DFT results

Crystal  Symmetry  Functional  Static dielectric constant κ
Cs<sub>2</sub>MgTe<sub>2</sub>  #36  r2SCAN+rVV10  7.7
Mg<sub>4</sub>Si<sub>3</sub>As<sub>6</sub>Te  #146  r2SCANh  10.1
Nb<sub>2</sub>Mo<sub>4</sub>O<sub>17</sub>  #2  r²SCAN  30.0
Pb<sub>2</sub>HfO<sub>4</sub>  #55  B3LYP  21.0